Computed values

Task: estimate the AM05 result for Al at the Si position (Al_Si) (site 1 of 3) in Sr4GaSi3 in Pmm2 (1/12 substitution) (remark: doubtful: it includes the strain energy of another functional's geometry).
Answer: energy of substitution 0.63 eV

Task: estimate the PBEsol result for PuIr2Si2 in P4/nmm (remark: not the ground state).
Answer: lattice parameter a 4.089 Å and length of lattice vector c 9.840 Å

Task: estimate the PBEsol result for ScZrP2 in R-3m.
Answer: frequency of the lowest Γ-point optical mode (negative values denote imaginary frequencies) 181.1 cm^-1

Task: estimate the r²SCAN result for a (100) slab of ordered Si0.5Ge0.5 in Fmmm (13.7 Å thick hydrogen-passivated film).
Answer: electron affinity 3.73 eV

Q: What does PBEsol give for a (101) slab of AgTlI2 in I4/mcm (11.1 Å thick film)?
A: The valence band maximum below the vacuum level is 5.67 eV.

Task: estimate the rMS-RPBEl result for a (010) film of Hf2ZrIn3 (about 13 Å thick ({110} on the underlying tetragonal axes)).
Answer: E_vac − E_F 3.78 eV

Task: estimate the r²SCAN result for Zr at the Ti position (Zr_Ti) in Ti3Ir2Sn3 in P-62m (1/9 substitution).
Answer: lattice parameter a 7.447 Å, length of lattice vector c 3.011 Å, average distance from the impurity site to the 12 nearest atoms 2.954 Å and atomic volume change ΔΩ/Ω_0 1.589 %

Q: What does r²SCAN give for In2Ga3AsSb4 in Imm2?
A: The lattice parameter a is 4.387 Å, the b is 4.399 Å and the length of lattice vector c is 31.10 Å.

Task: estimate the PBEsol result for Sr3PbZr4Se12 in Pm.
Answer: volume per atom 24.9 Å³ per atom

Task: estimate the SOGGA result for a (100) slab of Rh3Ga in Pmmn (4.4 Å thick film).
Answer: E_vac − E_F 4.88 eV

Task: estimate the LDA result for TiCu2Al in P2/m.
Answer: DOS near E_F (about ±0.4 eV) 0.845 states/eV per atom

Q: What does HSE06 give for RbKMn2Cl6 in Cmmm?
A: The largest local magnetic moment (spin contribution) is 4.500 μB.

Q: What does GAM give for a 2D form of Cu2ZrS3?
A: The valence band maximum below the vacuum level is 5.35 eV.

Task: estimate the r²SCAN+D3(BJ)-ATM result for a (100) slab of ScIn3GaN5 in Imm2 (3.4 Å thick film) (remark: doubtful: the cells may differ in a second way, such as a distortion that only some of them made, so their differences needn't come from the stated change).
Answer: specific surface energy 1.25 J/m²

Task: estimate the HSEsol result for Pb at the In position (Pb_In) in a sheet of InSbSe3 (x_Pb = 25%) (remark: doubtful).
Answer: E_vac − E_F 5.48 eV

Task: estimate the LDA (VWN) result for GeBi2Se4 in R3m (remark: doubtful: the gap is so narrow that the bands may be inverted).
Answer: hole conductivity effective mass (directional harmonic mean) 0.544 m₀

Q: What does r²SCAN give for Ba4LiCu2AgAs4 in Cm?
A: The hole conductivity effective mass (directional harmonic mean) is 0.380 m₀ and the ΔE_mix vs. Amm2 Ba2LiCuAs2 and Amm2 Ba2CuAgAs2 is -7.601 meV per atom.

Q: What does WC give for LaGa2 in P6/mmm?
A: The DOS near E_F (about ±0.4 eV) is 0.613 states/eV per atom.

Task: estimate the PBEsol result for Ti2Pd5Cu in I4/mmm.
Answer: volume per atom 14.2 Å³ per atom

Task: estimate the r²SCAN result for La2CoNiO6 in R-3.
Answer: volume per atom 11.3 Å³ per atom

Q: What does PBEsol give for Na substituting for Hf in AlB2-type HfB2 in P6/mmm (1 in 8)?
A: The energy of substitution is 4.88 eV.

Q: What does MGGAC give for a (101) slab of Cs2SeF4Cl2 in I4/m (17.4 Å thick film)?
A: The valence band maximum below the vacuum level is 6.39 eV.

Task: estimate the PET-OMat-S (machine-learned potential) result for a neutral missing Ga atom (V_Ga) in Zr4AuGa in P4/mcc (24-atom host supercell, chemical potentials taken from the elemental phases).
Answer: defect formation energy 2.46 eV

Q: What does r²SCAN+rVV10 give for a (010) slab of RhSbO4 in P21/c (4.6 Å thick film)?
A: The specific surface energy is 1.57 J/m².

Q: What does PBEsol give for a (110) slab of Sr4Cu2Al3 in C2/m (15.5 Å thick film)?
A: The DOS near E_F (about ±0.2 eV) is 0.736 states/eV per atom.

Task: estimate the PBEsol result for Pt at the Ag position (Pt_Ag) (site 2 of 2) in LaAg4In8 in C2/m (x_Pt = 12.5%).
Answer: DOS near E_F (about ±0.4 eV) 0.362 states/eV per atom

Task: estimate the HSE06 result for Zr12Al5InN6 in P-62m (remark: doubtful: it includes the strain energy of another functional's geometry).
Answer: ΔE_mix vs. P63/mmc Zr2InN and P63/mmc Zr2AlN 3.439 meV per atom

Q: What does TPSS give for InAl3Ga2PAs5 in Cm (remark: doubtful: it includes the strain energy of another functional's geometry)?
A: The E_form is -0.39 eV/atom.

Task: estimate the HSE06 result for Pt at the vanadium position (Pt_V) in tetragonal lanthanum vanadate (x_Pt = 25%).
Answer: lattice parameter a 7.471 Å, length of lattice vector c 6.648 Å, average distance from the impurity site to the 4 nearest atoms 1.859 Å and atomic volume change ΔΩ/Ω_0 2.276 %

Task: estimate the r²SCAN+SOC result for a neutral Nb-on-W antisite (Nb_W) (next to 3 S and 3 Te) in Nb2W2STe7 in P3m1 (36-atom host supercell).
Answer: DOS near E_F (about ±0.4 eV) 0.527 states/eV per atom

Q: What does HSE06 give for a (11-20) slab of LiBaP in P-6m2 (17.5 Å thick film)?
A: The valence band maximum below the vacuum level is 3.00 eV.

Task: estimate the HSE06 result for a (11-20) slab of Ir2Rh7 in P-31m (4.6 Å thick film).
Answer: E_vac − E_F 5.14 eV